{"compound": "monoclinic hafnium oxide", "system": "complex formed by substitutional Ba on the Hf site and substitutional S on the O site (BaHf–SO), charge -1, spin 1/2, on the O site with 3 Hf at a mean 2.08 Å, about C1 symmetry, nucleus: O with 3 Hf at 2.06 to 2.25 Å and 1 S at 2.31 Å, 2.31 Å from the atom with the most spin", "method": "DD-PBE0 on HSE06 geometries", "remark": "this charge is never the stable one", "Fermi contact hyperfine coupling a_iso of ¹⁷O [MHz]": -58.9, "axial component of the ¹⁷O hyperfine tensor, (A∥ − A_iso)/2 [MHz]": -48.3, "¹⁷O quadrupole coupling constant [MHz]": -3.13, "site spin magnetisation (Voronoi-cell integration) [electrons]": 0.286}